Calculated properties

Task: estimate the r2SCAN+rVV10 result for an N atom (in H4HfN2; bonded to 2 H and Hf; one of 2 alike) of the adsorbed product of the step N-H* + N-Hf(NH2)3* → (N)2Hf(NH2)2* + NH3 (earlier: HfCl4 binds at N-H and loses Cl as HCl, then NH3 replaces the grafted group's Cl with NH2, releasing HCl (three times)) on β-Si$_{3}$N$_{4}$(0001) slab terminated by 6.0 NH$_{2}$ and 6.0 NH per square nanometer of surface (coverage 0.67 per nm²) (remark: the product may have lower forms).
Answer: bond length N-H 1.01 Å, bond length N-Hf 2.07 Å and height above the adsorbate-free surface's top heavy atom 2.4 Å

Q: What does r2SCAN with HSE06 band edges give for Cr on Al's site in α-AlF3 (R-3c) (with the pure elements as reservoirs) (remark: not checked against measurements)?
A: The formation energy with Fermi level in mid gap is 3.17 eV and the most stable charge with Fermi level in mid gap is 0.00 e.

Task: estimate the r2SCAN+rVV10 result for H$_{2}$ on AlN(0001) where each top Al atom carries either NH$_{2}$ (three in four) or NH$_{3}$ (one in four) (coverage 1.00 per nm², intact) (remark: the slab has an unscreened polarization field).
Answer: deformation energy of the surface 0.00 eV, deformation energy of the adsorbate 0.00 eV, interaction energy of the deformed adsorbate and surface -0.06 eV, nonlocal dispersion term of the adsorption energy -0.03 eV, zero-point energy change on adsorption 0.05 eV and highest harmonic wavenumber of the adsorbate 4365 cm-1

Task: estimate the scalar-relativistic r2SCAN result for an isolated pair of neutral Rb and Nb atoms (lowest electronic state found, the interaction energy over the bare nuclei's repulsion) (remark: not checked against measurements).
Answer: screening function (0.7 Å apart) 0.0240, screening function (0.8 Å apart) 0.0173, screening function (0.9 Å apart) 0.0126, screening function (1 Å apart) 0.00921, screening function (1.1 Å apart) 0.00673 and screening function (1.2 Å apart) 0.00491

Task: estimate the r2SCAN+rVV10 result for the reaction O-H* + CoCp2 → O-Co(C5H5)* + CpH (first ligand exchange) on α-phase Al$_{2}$O$_{3}$(0001) surface after hydroxylation, with an areal density of bridging OH of 15.3 nm⁻² (1.37 nm² cell).
Answer: zero-point correction to the adsorption energy before reaction 0.02 eV

Task: estimate the harmonic transition-state theory on rev-vdW-DF2 result for the reaction CF3C(O)2CC(CF3)O* → CF3C(O)CC(CF3)O* + O* on Rh(211) (remark: this method missed its lab check on barriers).
Answer: log10 of the forward rate constant in s⁻¹ (200 °C) 9.5, log10 of the forward rate constant in s⁻¹ (300 °C) 10.2, log10 of the forward rate constant in s⁻¹ (400 °C) 10.7 and log10 of the backward rate constant in s⁻¹ (300 °C, per site at unit coverages) 3.5

Task: estimate the HSE06 result for the (In$_{\mathrm{Si}}$–Fe$_{\mathrm{i}}$) defect complex in Si-I (charge +1, spin 2, about Cs symmetry, nucleus: In with 4 Si at 2.50 to 2.65 Å and 1 Fe at 2.77 Å, part of the defect, 2.77 Å from the atom with the most spin) (remark: the isotropic part lacks core polarization).
Answer: principal ¹¹⁵In hyperfine value (smallest in size) -20.1 MHz, principal ¹¹⁵In hyperfine value (middle in size) 26.5 MHz and principal ¹¹⁵In hyperfine value (largest in size) -28.6 MHz

Q: What does LAK + Landauer transport give for the interface between two C11b WSi$_{2}$(110) slabs with an interlayer of 7.1 N atoms per nm² (listed from the bottom up, close-packed rows parallel) (remark: the same calculation in r2SCAN missed its lab check on sharp joins of pure metals; an idealized interface; sensitive to the cell, as the crystal has few channels; a lower structure may exist)?
A: The specific resistance is 13.4 fΩ m², the mean electron reflection probability is 63.3 % and the Landauer conductance per area is 0.04740 ×10¹⁵ S/m².

Task: estimate the PBEsol on HSE06 geometries result for C on O's site next to Sn on Si's site in α-quartz SiO2 (P3221) (charge +1, spin 1/2, about C1 symmetry, nucleus: Sn with 2 O at 1.97 to 2.30 Å, part of the defect, 3.03 Å from the atom with the most spin) (remark: this charge is never the stable one; the isotropic part lacks core polarization).
Answer: isotropic ¹¹⁹Sn hyperfine coupling a -154 MHz and axial ¹¹⁹Sn hyperfine coupling b (A∥ = a + 2b) -52.4 MHz

Q: What does r2SCAN give for an O atom (bonded to 3 In and 1 Zn; 3.84 Å from the defect) at interstitial H (charge -1; as H on metal; nearest metals In at 1.8 Å, Zn at 2.1 Å, In at 2.6 Å, Zn at 2.8 Å and In at 3.0 Å) in amorphous multicomponent oxide with In, Ga and Zn cations in a mole ratio of 4:1:1 (remark: such values missed their lab check; a learned potential made the glass; usually not the lowest form at this charge)?
A: The quadrupole coupling C_Q of ¹⁷O is -2.00 MHz and the field-gradient asymmetry η is 0.38.

Task: estimate the ωB97X-D3(BJ) result for gaseous IrS⁻ (triplet, anion of: iridium monosulfide).
Answer: zero-point energy 0.030 eV and harmonic wavenumber 477 cm-1

Q: What does r2SCAN+rVV10 give for the reaction Si-H + H2O → Si-OH + H2 of one molecule with one Si-H bond in amorphous silicon nitride with 20 at.% incorporated H (SiN:H, simulated as Si$_{44}$N$_{62}$H$_{26}$) (at one 1.48 Å bond picked for a low transition state, with the attacked Si bonded to 1 H and 3 N, and the leaving H to 1 Si, with the molecule beside it, before it reacts) (remark: the glass is a bond-switching model)?
A: The distance from the attacked Si to the leaving H is 1.48 Å, the distance from the attacked Si to the molecule's O is 5.23 Å, the distance from the molecule's O to the transferred H is 0.99 Å and the distance from the leaving H to the transferred H is 3.87 Å.

Task: estimate the r2SCAN ΔSCF on r2SCAN+rVV10 geometries result for a surface Zn atom (bonded to 3 O, and to O of the adsorbate; 1.4 Å below the adsorbate-free surface's top heavy atom) beside the adsorbed product of the step O-InMe2* + H2O → O-InMe(OH)* + CH4 (earlier: InMe3 binds at O-H and loses Me as CH4) on hydroxylated (0001) surface of wurtzite ZnO with 5.6 bridging OH groups per nm² (coverage 0.92 per nm²) (remark: its lab check passed, but had no case like this; the slab has an unscreened polarization field; the slab's own field lowers the top's lines by roughly 0.2 eV against the substrate's; its calibration, in a metal, may not carry over; the product may have lower forms).
Answer: core-level Zn 2p3/2 binding energy (from the vacuum level of the adsorbate-free surface, calibrated to one measured line) 1024.01 eV

Q: What does LDA give for Gd,Ta-codoped polar orthorhombic HfO$_{2}$ (Pca2₁) with 12.5% Gd and 12.5% Ta on the cation sites (stress-free, one quasi-random Hf24Gd4Ta4O64 cell, single domain, axis 1 the long one and 3 along the polarization as counted from fluorite) (remark: not checked against measurements)?
A: The piezoelectric constant d33 is -3.5 pm/V, the piezoelectric constant d31 is -1.8 pm/V, the piezoelectric constant d32 is -1.6 pm/V, the piezoelectric constant d15 is -1.8 pm/V, the piezoelectric constant d24 is 9.0 pm/V and the piezoelectric constant d33,f of a clamped film (along c) is -4.71 pm/V.

Q: What does r2SCAN give for the γ-line for a rigid shift of 1/2[1$\bar{1}$0] on the (111) plane of GaSb (F$\bar{4}$3m) (in the shuffle set, under 2% tensile biaxial strain in the plane) (remark: not checked against measurements)?
A: The unstable stacking fault energy (also relaxed sideways) is 1009 mJ/m² and the fraction of the slip at the energy's maximum (also relaxed sideways) is 0.5.

Q: What does LDA on r2SCAN+rVV10 geometries give for an Sc_Ga + V_N complex at the (10$\bar{1}$0)-plane 180° domain wall in wurtzite GaN (the zigzag inversion boundary IDB*, charge +1, defect at (0.333, 0.667, 0) and (0.333, 0.667, -0.5) of the non-polar parent's cell, one defect per 99 Å² of wall, wall moving held flat) (remark: not checked against measurements; uncorrected for its images' field, which can attract the wall)?
A: The barrier for the wall to step through the defect (easier direction) is 3.037 eV, the barrier for the wall to step through the defect (harder direction) is 3.405 eV, the highest overall climb for the wall to pass the defect (easier direction) is 3.875 eV and the highest overall climb for the wall to pass the defect (harder direction) is 3.935 eV.

Q: What does r2SCAN give for the Σ83 (119)[1-10] symmetric tilt grain boundary in fcc Au (remark: this method missed its lab check; a lower structure may exist; may depend on the cell's size)?
A: The grain boundary energy is 0.289 J/m² and the excess volume per area is 0.24 Å.

Task: estimate the rev-vdW-DF2 on r2SCAN+rVV10 geometries result for one N2 molecule on free-standing monolayer 1H-MoS2 with one Mo vacancy (remark: r2SCAN+rVV10 missed its lab check on the few such cases measured; the gas bonds to the opening on its way, and may stay there; partly strain, at r2SCAN+rVV10's lattice constant).
Answer: energy relative to the free gas (at the transition state for passing through) 3.19 eV and barrier to pass through the sheet from its physisorption well 3.28 eV

Q: What does transition-state theory on rev-vdW-DF2//r2SCAN+rVV10 give for the reaction Ge-H* + SiH3Cl → Ge-SiH2Cl* + H2 on Ge(100)-(2×1), with one H on each dimer atom (1.28 nm² cell, gas at 10 Pa) (remark: this method missed its lab check on sticking probabilities; with estimated vibrations)?
A: The log10 of the rate constant of the reaction from the adsorbed state in s⁻¹ (250 °C) is -5.2.

Task: estimate the r2SCAN+rVV10 result for Pca2₁ ZrO$_{2}$ with 3.12% Sr on cation sites, compensated by vacancies on 1.56% of O sites ((111) film at +3% biaxial strain, one quasi-random Zr31SrO63 cell).
Answer: effective coordination number of Sr 6.3, mean bond length of Sr 2.462 Å, effective coordination number of Zr 6.3, mean bond length of Zr 2.148 Å, effective coordination number of O 3.2 and mean bond length of O 2.152 Å

Q: What does rev-vdW-DF2 give for Mo-substituted Cu(111) (one host atom replaced in the top layer) (remark: magnetic, but relaxed without spin)?
A: The height of Mo above the clean surface's top atoms is 0.02 Å, the displacement of Mo from the lattice site is 0.02 Å, the distance from Mo to the nearest Cu is 2.57 Å, the Bader charge of Mo is 0.44 e and the largest displacement of a host atom is 0.05 Å.

Q: What does BEEF-vdW on rescaled rev-vdW-DF2 geometries give for the Br_Ni defect 5.0 Å beneath the Ni/Si-terminated (010) surface of NiSi (axes b < a < c) (remark: the same calculation in rev-vdW-DF2 missed its lab check on pure metals; metastable, as a structure with a displaced host atom lies lower)?
A: The substitution energy (Br taken from gaseous HBr minus ½ H2, Ni returned to ferromagnetic solid Ni) is 5.70 eV.

Q: What does r2SCAN+rVV10 give for a free-standing (101) film of 12 cation layers cut from polar orthorhombic (Pca21) HfO2 (polar axis c, with 1 × (F⁻ added on the positive face and O replaced by F on the negative face) per 36 Å² cell) (remark: not checked against measurements)?
A: The mean bond length in cation layer 1 (counted from the polarization's positive face) is 2.061 Å, the mean bond length in cation layer 2 (counted from the polarization's positive face) is 2.153 Å, the mean bond length in cation layer 3 (counted from the polarization's positive face) is 2.141 Å, the mean bond length in cation layer 4 (counted from the polarization's positive face) is 2.133 Å, the mean bond length in cation layer 5 (counted from the polarization's positive face) is 2.132 Å and the mean bond length in cation layer 6 (counted from the polarization's positive face) is 2.131 Å.

Q: What does scalar-relativistic r2SCAN give for the Ag + Sb system (two neutral atoms in free space) (lowest electronic state found, spin-unrestricted)?
A: The net number of unpaired spins (0.9 Å apart) is 0.00, the net number of unpaired spins (1 Å apart) is 0.00, the net number of unpaired spins (1.1 Å apart) is 0.00, the net number of unpaired spins (1.2 Å apart) is 2, the net number of unpaired spins (1.3 Å apart) is 2 and the net number of unpaired spins (1.4 Å apart) is 2.

Q: What does PBE0-D3(BJ)/SMD//B3LYP-D4 with 12 explicit outer waters give for the reaction [Cr(H$_{2}$O)$_{6}$]³⁺ + SO$_{4}$²⁻ ⇌ [Cr(SO$_{4}$)(H$_{2}$O)$_{5}$]⁺ + H$_{2}$O in aqueous solution (ligand, in any protonation state: sulfate) (remark: the same calculation in ωB97M-V/SMD missed its lab check; the method's mean absolute error on like measurements is 2.2 log units; a structure keeps a stray imaginary mode)?
A: The log10 of the binding constant at 25 °C is 7.8.

Task: estimate the HSE06 on r2SCAN geometries result for a Ga atom (bonded to 4 O; 3.34 Å from the defect) at an O vacancy (charge +2; the missing O was bonded to 2 In, 1 Ga and 1 Zn; nearest metals In at 2.0 Å, Zn at 2.1 Å, Ga at 2.3 Å, In at 2.8 Å and In at 2.8 Å) in a-InGaZnO$_{4}$ (cooling rate 3 K/ps) (remark: such values missed their lab check; a learned potential made the glass; includes a lasting rearrangement of the glass).
Answer: quadrupole coupling C_Q of ⁷¹Ga 25.1 MHz

Task: estimate the PBE0-D3(BJ)//ωB97X-D3(BJ) result for the gas-phase dissociative ionization e⁻ + nPrOH → CH3CH2CHOH⁺ + H + 2 e⁻ (parent molecule: 1-propanol).
Answer: thermochemical threshold energy at 0 K 10.37 eV

Q: What does PBE0-D3(BJ) on r2SCAN+rVV10 geometries give for the reaction Si-O + H2O → Si-OH + H-O of one molecule with one Si-O bond in porous methylated silica glass (SiCOH) containing two CH3 groups per three Si (modeled by Si$_{27}$C$_{18}$O$_{45}$H$_{54}$) (at one 1.63 Å bond picked as typical, with the attacked Si bonded to 3 O and 1 C, and the leaving O to 2 Si at an angle of 134° to the bond) (remark: the glass is a bond-switching model)?
A: The computed gap of the cell at Γ (before the molecule comes) is 7.82 eV, the computed gap of the cell at Γ (with the molecule beside it, before it reacts) is 7.87 eV, the computed gap of the cell at Γ (at the transition state) is 7.35 eV and the computed gap of the cell at Γ (in the product) is 7.86 eV.

Q: What does r2SCAN + a Boltzmann size-effect model give for Cr3Si-type Mo$_{3}$Al ((111) top surface, current in that plane and perpendicular to [10-1], single crystal with fully diffuse surfaces) (remark: not checked against measurements; its bulk resistivity comes from a calculation that missed its lab check)?
A: The thin-film resistivity at 295 K (5 nm thick) is 33.3 μΩ cm, the thin-film resistivity at 295 K (10 nm thick) is 27.0 μΩ cm and the thin-film resistivity at 295 K (20 nm thick) is 24.0 μΩ cm.

Task: estimate the r2SCAN+rVV10 on rev-vdW-DF2 geometries result for an ordered monolayer of the sulfonic acid C18H38O3S (R-SO3H → RSO3* + ½ H2, R = octadecyl) on adsorbate-free Mo(110) surface (3.58 molecules per nm², 1 per cell) (remark: not checked against measurements).
Answer: reaction energy per molecule (from the uncoated surface and the gas, negative if favourable) -4.14 eV and work function of the uncoated surface 4.76 eV

Task: estimate the PBEsol (partly with r2SCAN force constants) + T-matrix and Boltzmann transport result for the Sc$_{\mathrm{C}}$ defect in 3C-SiC (F$\bar{4}$3m) (charge +1, Sc relaxed off the site, like an interstitial beside a vacancy, no free-carrier scattering, 1e20 defects/cm³) (remark: the same calculation in r2SCAN missed its lab check on dopants that give free carriers; the defect's scattering is probably a little low; may not be converged in the phonon mesh; from a small supercell, whose images affect the defect strongly).
Answer: lattice thermal conductivity at 300 K (free paths limited by boundaries to 20 nm) 23.6 W/(m K), lattice thermal conductivity at 300 K (free paths limited by boundaries to 100 nm) 44.0 W/(m K) and lattice thermal conductivity at 300 K (free paths limited by boundaries to 1000 nm) 73.8 W/(m K)

Task: estimate the PBEsol on rescaled r2SCAN geometries result for a free-standing (110) nanofilm (thickness 1.06 nm) of IrAl (Pm$\bar{3}$m) (5 atomic layers, with 7.9 Cl atoms/nm² adsorbed in an ordered layer on the top face).
Answer: density of states at the Fermi level (per atom of the conductor) 0.292 states/(eV atom)